Simulation summary

In₂SrAs₂ (space group P6₃/mmc) by HSE06 with spin-orbit coupling => difference between the direct and fundamental band gaps (HSE06+SOC) 0.00 eV, decrease in the HSE06 bandgap on including SOC 0.02 eV
LiKSO₄ (space group Pna2₁) by HSE06 with spin-orbit coupling => difference between the direct and fundamental band gaps (HSE06+SOC) 0.00 eV, decrease in the HSE06 bandgap on including SOC 0.00 eV
GaZnAgTe₃ (space group C222₁) by HSE06 with spin-orbit coupling => difference between the direct and fundamental band gaps (HSE06+SOC) 0.00 eV, decrease in the HSE06 bandgap on including SOC 0.26 eV
SiSe (space group Pnma) by HSE06 with spin-orbit coupling => difference between the direct and fundamental band gaps (HSE06+SOC) 0.41 eV, decrease in the HSE06 bandgap on including SOC 0.01 eV